First-principles data

DD-RSH-CAM with spin-orbit coupling gives tetragonal Hf2Ba3O7 [I4/mmm] a computed E_gap of 6.4 eV. DFT-r2SCAN gives tetragonal Ga3Fe2Mn [P4/mmm] a computed E_gap of 0.0 eV. DFT-HSE06 gives monoclinic Ti6O13H2 [C2/m] a computed E_gap of 4.6 eV. r2SCAN+rVV10 gives tetragonal GaZn2AgSe4 [I-42m] a computed E_gap of 1.3 eV.